{"formula": "Sr2ZnAl", "sg": "R3m", "xc": "r2SCAN", "remark": "the magnetic order is undecided", "net magnetic moment [μB per atom]": 0.04}
{"formula": "orthorhombic AgK2S4Ta", "sg": "Fddd", "xc": "r2SCAN+rVV10", "net magnetic moment [μB per atom]": 0.00}
{"formula": "cubic MgNi4Y", "sg": "F-43m", "xc": "PBEsol", "net magnetic moment [μB per atom]": 0.00}
{"formula": "tetragonal Al2HgTe4", "sg": "I-4", "xc": "r2SCAN+rVV10", "net magnetic moment [μB per atom]": 0.00}
{"formula": "triclinic Au2O7V2", "sg": "P-1", "xc": "r2SCAN+U", "net magnetic moment [μB per atom]": 0.00}
{"formula": "monoclinic KLa2NbO6", "sg": "C2/m", "xc": "r2SCAN", "net magnetic moment [μB per atom]": 0.00}
{"formula": "Sr3Ga2O6", "sg": "I4/mmm", "xc": "HSEsol", "net magnetic moment [μB per atom]": 0.00}
{"formula": "tetragonal AgGaTe3Zn", "sg": "P-4", "xc": "r2SCAN+rVV10", "net magnetic moment [μB per atom]": 0.00}